Computed values

At the r²SCAN level, amorphous Fe₈₁P₁₉ (remark: a learned potential made the glass) shows a material density of 7.16 g/cc. At the r²SCAN+rVV10 level, amorphous Mg40Al39Si21 oxide (remark: a learned potential made the glass) shows a material density of 2.894 g/cc, an E of 119.052 GPa, an average number of nearest neighbors per cation of 4.506, an avg. bond length of 1.863 angstrom and a ΔE_f of -3.069 eV atom⁻¹. At the r²SCAN level, amorphous Fe₆₇Zr₂₀B₁₃ (remark: a learned potential made the glass) shows a material density of 7.18 g/cc. According to a learned potential, amorphous Si₀.₆₈Mg₀.₃₂O₁.₂₆₄N₀.₂₇₇ has a mass density ρ_m of 2.611 g/cc, a number density of 78.372 atoms/nm³ and a coordination number averaged over all cations of 4.231. According to r²SCAN+rVV10, amorphous In5Se95 (remark: a learned potential made the glass) has a material density of 4.350 g/cc, an E of 12.734 GPa, an average coordination number of 2.168, an avg. bond length of 2.417 angstrom and a ΔE_f of 0.022 eV atom⁻¹. According to r²SCAN+rVV10, amorphous Zn66Zr26Sn8 oxide (remark: a learned potential made the glass) has a material density of 5.539 g/cc, an E of 103.782 GPa, an average number of nearest neighbors per cation of 4.846, an avg. bond length of 2.037 angstrom and a ΔE_f of -2.249 eV atom⁻¹. According to r²SCAN, amorphous Fe₅₉Mn₁₇Ta₁₆Mo₈ (remark: a learned potential made the glass) has a material density of 9.751 g/cc, an average coordination number of 12.76, an avg. bond length of 2.693 angstrom and a ΔE_f of 0.181 eV atom⁻¹. According to r²SCAN+rVV10, amorphous 83SiO₂–8.8P₂O₅–8.2Al₂O₃ (mol%) (remark: a learned potential made the glass; the cells have voids) has a material density of 2.33 g/cc. According to r²SCAN, amorphous Ta₄₀W₄₀Si₂₀ (remark: a learned potential made the glass) has a material density of 15.3 g/cc. According to r²SCAN+rVV10, amorphous Ag₁₉Si₇Te₇₄ (remark: a learned potential made the glass) has a material density of 6.145 g/cc, an E of 27.592 GPa, an average coordination number of 3.433, an avg. bond length of 2.809 angstrom and a ΔE_f of 0.050 eV atom⁻¹. According to a learned potential, amorphous Si93Ti7 oxynitride with 23% N has a mass density ρ_m of 2.503 g/cc, a number density of 73.441 atoms/nm³ and a coordination number averaged over all cations of 4.031. According to r²SCAN, amorphous Fe60P24B10Ta6 (remark: a learned potential made the glass) has a material density of 7.61 g/cc. According to r²SCAN+rVV10, amorphous Bi61Ta39 oxide (remark: a learned potential made the glass) has a material density of 8.278 g/cc, an E of 61.203 GPa, an average number of nearest neighbors per cation of 5.621, an avg. bond length of 2.177 angstrom and a ΔE_f of -2.151 eV atom⁻¹. According to r²SCAN, amorphous Fe₈₄.₇B₇.₈P₃.₈Si₂.₈Cu₀.₇C₀.₂ (remark: a learned potential made the glass) has a material density of 7.33 g/cc. At the r²SCAN+rVV10 level, amorphous Si₀.₆₄Ba₀.₃₆O₀.₄₄₇N₀.₇₉₅ (remark: a learned potential made the glass) shows a material density of 4.065 g/cc, an E of 82.976 GPa, an average number of nearest neighbors per cation of 5.085, an avg. bond length of 2.290 angstrom and a ΔE_f of -1.878 eV atom⁻¹. According to r²SCAN+rVV10, amorphous Sb₂₄Ge₁₀Se₆₆ (remark: a learned potential made the glass) has a material density of 4.830 g/cc, an E of 18.276 GPa, an average coordination number of 2.543, an avg. bond length of 2.540 angstrom and a ΔE_f of -0.171 eV atom⁻¹. At the r²SCAN+rVV10 level, amorphous 20.5Nb₂O₅–79.5TeO₂ (mol%) (remark: a learned potential made the glass) shows a material density of 5.174 g/cc, an E of 55.396 GPa, an average number of nearest neighbors per cation of 4.601, an avg. bond length of 1.967 angstrom and a ΔE_f of -1.748 eV atom⁻¹. According to r²SCAN+rVV10, amorphous Hf51Zr29Lu12Si8 oxynitride with 29% N (remark: a learned potential made the glass) has a material density of 7.97 g/cc. According to r²SCAN, amorphous Fe₅₉B₃₂Co₉ (remark: a learned potential made the glass) has a material density of 7.20 g/cc. At the r²SCAN+rVV10 level, amorphous 77Ta₂O₅–23TiO₂ (mol%) (remark: a learned potential made the glass) shows a material density of 7.23 g/cc. According to r²SCAN+rVV10, amorphous As₄₁Ge₂₈Te₂₄Se₇ (remark: a learned potential made the glass) has a material density of 5.14 g/cc. At the r²SCAN+rVV10 level, amorphous Ge46Si15Se34Te5 (remark: a learned potential made the glass) shows a material density of 4.48 g/cc. At the r²SCAN+rVV10 level, amorphous 25La₂O₃–45SrO–30ZrO₂ (mol%) (remark: a learned potential made the glass) shows a material density of 5.42 g/cc. At the r²SCAN+rVV10 level, amorphous Si₀.₇₂Mg₀.₂₈O₀.₈₆N₀.₅₇₃ (remark: a learned potential made the glass) shows a material density of 2.82 g/cc.